Calculated properties

According to r2SCAN ΔSCF, an aluminum–oxygen divacancy (Va<sub>Al</sub>–Va<sub>O</sub>) in alpha-aluminium oxide (charge -1, atom: Al with 6 O at 1.83 to 1.98 Å, 2.4 Å from the defect) (remark: such values missed their lab check, which had only other elements) has a core-level Al 2p binding-energy shift (relative to the perfect crystal) of -1.14 eV, an initial-state part of the Al 2p shift (relative to the perfect crystal) of -1.18 eV and a final-state (screening) part of the Al 2p shift (relative to the perfect crystal) of 0.04 eV.
According to optB88-vdW//rev-vdW-DF2, CCCC adsorbed on Mo(110) (remark: the same calculation in rev-vdW-DF2 missed its lab check) has a formation energy (against CH4(g) and H2(g)) of 4.28 eV.
At the r²SCAN level, interstitial Li (Li<sub>i</sub>) diffusion in tetragonal MoSi<sub>2</sub> (molybdenum disilicide) (#139) shows a Bader charge of Li (in the lowest state) of 0.72 e, a magnetic moment of Li (in the lowest state) of 0.0 μB, a relaxation volume (in the lowest state) of 10.9 Å³, a shortest Li-Si distance (in the lowest state) of 2.02 Å and a shortest Li-Mo distance (in the lowest state) of 2.53 Å.
According to optB88-vdW//rev-vdW-DF2, the reaction CHNH2* → NH2* + CH* on Al-terminated θ-CuAl2(001) (remark: not checked against measurements) has a reaction energy (each species adsorbed separately) of -0.92 eV.